DFT results

Q: What does r2SCAN+D3(BJ) give for Hf4Se4TeS3 (P3m1)?
A: The hole effective mass (harmonic mean over directions) is 0.280 m0, the highest Γ-point phonon frequency of the simulation cell is 301.2 cm^-1 and the ΔH_mix relative to HfSeTe (P3m1) and HfSeS (P3m1) is 8.012 meV/atom.

Task: estimate the PBEsol result for Cs2Sn2O3 (R-3m).
Answer: hole effective mass (harmonic mean over directions) 0.197 m0, polycrystalline shear modulus in the Voigt-Reuss-Hill approximation 18.22 GPa, Hill-averaged Young's modulus 43.88 GPa, C11 79.91 GPa and C12 21.26 GPa

Q: What does r2SCAN give for ordered Mg0.25Zn0.75Te0.75Se0.25 (Amm2, no. 38)?
A: The hole effective mass (harmonic mean over directions) is 0.304 m0 and the highest Γ-point phonon frequency of the simulation cell is 299.1 cm^-1.

Task: estimate the PBEsol result for Ba3GeO5 (P-43m, no. 215) (remark: doubtful).
Answer: hole effective mass (harmonic mean over directions) 1.002 m0

Task: estimate the PBEsol result for the strontium zirconium lead oxide Sr4Zr3PbO12 (P-1, no. 2) (remark: doubtful).
Answer: hole effective mass (harmonic mean over directions) 2.972 m0

Q: What does WC give for the calcium scandium tantalum oxide Ca2ScTaO6 (I4/m, no. 87) (remark: doubtful)?
A: The hole effective mass (harmonic mean over directions) is 0.788 m0.

Task: estimate the PBEsol result for intermetallic TaPtIn (F-43m, no. 216).
Answer: hole effective mass (harmonic mean over directions) 0.243 m0, polycrystalline shear modulus in the Voigt-Reuss-Hill approximation 71.23 GPa, Hill-averaged Young's modulus 188.3 GPa, C11 255.2 GPa and C12 137.2 GPa

Task: estimate the GLLB-SC result for CdZn2SeTe2 (P3m1).
Answer: hole effective mass (harmonic mean over directions) 0.216 m0

Task: estimate the PBEsol result for GeO8Sn2Zn2 (C2, no. 5) (remark: doubtful).
Answer: hole effective mass (harmonic mean over directions) 3.198 m0

Q: What does r2SCAN+D3(BJ) give for AlGeTe (R-3m, no. 166)?
A: The hole effective mass (harmonic mean over directions) is 0.286 m0.

Q: What does mBJ give for CaLaNS (R3m, no. 160) (remark: doubtful)?
A: The hole effective mass (harmonic mean over directions) is 3.304 m0.

Task: estimate the PBEsol result for Rb3ClBr2 (P-3m1).
Answer: hole effective mass (harmonic mean over directions) 1.694 m0, polycrystalline shear modulus in the Voigt-Reuss-Hill approximation 7.39 GPa, Hill-averaged Young's modulus 18.99 GPa, C11 24.11 GPa and C12 8.25 GPa